Relaxed structures from a DFT study of these cases:
- bulk wurtzite Al0.67Sc0.33N; ordered alloy with zigzag chains of the rarer cation, stress-free
- bulk fcc Pt; stress-free
- bulk fcc Au; stress-free
- a shorted capacitor of wurtzite Al0.67Sc0.33N (0001) on Pt(111) and under Au(111); 8 cation planes thick, ordered alloy with zigzag chains of the rarer cation, fcc Pt and fcc Au strained to fit the film, abrupt single-domain model

They can include metastable forms, forms that only their symmetry keeps from distorting, and reference structures, such as a clean host or a free molecule. Many lattices were held, and may come from another functional. Learned potentials proposed many of the starting structures, and made any amorphous part.

A periodic stack of film and electrode (16 Al, 20 Au, 24 N, 20 Pt and 8 Sc atoms), relaxed in r2SCAN+rVV10 with its third lattice vector free:
88
Lattice="5.6364 0 0 -2.8182 4.9051 0 -0.967 2.129 43.7307" pbc="T T T"
N 2.92 1.797 1.861
N 0.102 3.138 1.862
N 2.69 4.92 1.983
Sc -0.87 4.92 2.333
Al -0.931 1.683 2.426
Al 1.887 3.252 2.426
N 4.631 1.789 4.314
N 1.813 3.147 4.314
N -0.782 4.921 4.511
Sc 2.77 4.921 4.821
Al 2.85 1.698 4.895
Al 0.032 3.239 4.894
N 2.927 1.798 6.781
N 0.108 3.138 6.781
N 2.695 4.921 6.993
Sc -0.85 4.921 7.277
Al -0.934 1.699 7.373
Al 1.884 3.237 7.372
N 4.624 1.799 9.252
N 1.805 3.138 9.253
N -0.779 4.921 9.467
Sc 2.762 4.921 9.747
Al 2.85 1.703 9.846
Al 0.031 3.234 9.845
N 2.931 1.81 11.724
N 0.111 3.128 11.723
N 2.682 4.922 11.944
Sc -0.845 4.922 12.184
Al 4.698 1.707 12.33
Al 1.878 3.232 12.326
N 4.619 1.816 14.219
N 1.799 3.124 14.211
N -0.757 4.923 14.337
Sc 2.791 4.919 14.619
Al 2.837 1.68 14.792
Al 0.024 3.264 14.796
N 2.897 1.779 16.695
N 0.08 3.17 16.7
N 2.68 4.918 16.753
Al 4.705 1.664 17.203
Al 1.883 3.275 17.244
Sc -0.915 4.929 17.312
Au -1.017 2.163 19.739
Au 1.786 2.199 19.695
Au -2.419 4.613 19.837
Au 0.393 4.645 19.86
Au 0.408 1.348 22.333
Au 3.22 1.355 22.37
Au -1.001 3.793 22.372
Au 1.814 3.802 22.372
Au 0.352 2.972 24.845
Au -1.059 5.426 24.846
Au 3.169 2.975 24.85
Au 1.762 5.427 24.851
Au -1.06 2.182 27.308
Au 1.758 2.182 27.307
Au -2.468 4.634 27.309
Au 0.349 4.634 27.308
Au -1.062 3.797 29.752
Au 1.756 3.798 29.754
Au -2.472 6.249 29.752
Au 0.347 6.25 29.751
Pt 0.386 2.973 32.1
Pt 3.206 2.973 32.102
Pt -1.019 5.425 32.093
Pt 1.798 5.427 32.102
Pt -1.008 2.154 34.339
Pt 1.805 2.151 34.334
Pt -2.415 4.603 34.336
Pt 0.4 4.606 34.34
Pt -0.99 3.797 36.573
Pt 1.831 3.785 36.556
Pt -2.392 6.245 36.567
Pt 0.42 6.235 36.558
Pt 0.454 3.029 38.791
Pt 3.192 2.951 38.767
Pt -0.971 5.437 38.839
Pt 1.89 5.379 38.768
Pt -0.991 2.142 40.807
Pt -2.303 4.465 41.116
Pt 0.515 4.724 41.117
Pt 1.665 2.127 41.205
N -2.015 3.992 43.136
N 0.804 5.201 43.136
N 1.154 2.144 43.335
Sc 4.639 2.143 43.459
Al 1.878 3.814 43.707
Al -0.94 5.378 43.71

A periodic stack of film and electrode (16 Al, 20 Au, 24 N, 20 Pt and 8 Sc atoms), relaxed in r2SCAN+rVV10 with its third lattice vector free:
88
Lattice="5.6364 0 0 -2.8182 4.9051 0 2.873 0.0922 43.6891" pbc="T T T"
N 3.004 1.847 1.781
N 0.184 3.142 1.779
N 5.559 0.043 1.935
Sc 2.029 0.042 2.217
Al 4.771 1.719 2.374
Al 1.953 3.271 2.372
N 4.697 1.82 4.253
N 1.878 3.171 4.252
N 2.107 0.043 4.418
Sc 5.663 0.043 4.749
Al 2.914 1.718 4.832
Al 0.096 3.272 4.834
N 2.986 1.821 6.717
N 0.168 3.168 6.718
N 5.576 0.042 6.923
Sc 2.029 0.042 7.228
Al 4.763 1.726 7.311
Al 1.946 3.264 7.31
N 4.684 1.826 9.193
N 1.866 3.162 9.192
N 2.101 0.042 9.404
Sc 5.642 0.042 9.689
Al 2.909 1.727 9.792
Al 0.092 3.261 9.792
N 2.987 1.83 11.671
N 0.169 3.158 11.671
N 5.563 0.041 11.867
Sc 2.023 0.041 12.149
Al 4.76 1.723 12.27
Al 1.942 3.265 12.271
N 4.687 1.825 14.151
N 1.869 3.165 14.153
N 2.105 0.042 14.314
Sc 5.659 0.043 14.632
Al 2.907 1.714 14.738
Al 0.088 3.274 14.738
N 2.979 1.817 16.622
N 0.161 3.171 16.621
N 5.552 0.044 16.806
Sc 2.018 0.04 17.224
Al 4.759 1.722 17.234
Al 1.943 3.269 17.227
Pt 5.861 0.098 19.568
Pt 4.465 2.539 19.616
Pt 1.654 2.556 19.628
Pt 3.066 0.095 19.698
Pt 3.052 1.728 21.934
Pt 5.862 1.707 21.908
Pt 1.657 4.165 21.936
Pt 4.446 4.182 21.911
Pt 0.236 3.357 24.122
Pt 3.068 3.362 24.15
Pt 1.647 0.916 24.151
Pt 4.467 0.901 24.154
Pt 3.061 0.088 26.354
Pt 5.884 0.089 26.359
Pt 1.655 2.545 26.355
Pt 4.476 2.541 26.353
Pt 3.066 1.714 28.596
Pt 5.882 1.712 28.59
Pt 1.653 4.164 28.586
Pt 4.474 4.166 28.591
Au 1.67 0.885 30.938
Au 4.487 0.883 30.938
Au 0.26 3.336 30.937
Au 3.077 3.337 30.938
Au 1.679 2.523 33.375
Au 4.495 2.523 33.371
Au 0.267 4.972 33.37
Au 3.086 4.972 33.37
Au 3.117 1.683 35.831
Au 5.931 1.681 35.816
Au 1.714 4.132 35.854
Au 4.525 4.125 35.853
Au 7.339 0.895 38.241
Au 4.561 0.919 38.298
Au 5.975 3.325 38.317
Au 3.139 3.348 38.427
Au 3.08 0.144 40.559
Au 1.692 2.486 40.848
Au 5.773 0.148 40.896
Au 4.508 2.704 40.869
N 1.903 1.942 42.983
N 4.724 3.232 42.996
N 4.987 0.135 43.344
Sc 2.895 0.136 43.448
Al 5.776 1.807 43.588
Al 2.955 3.366 43.585
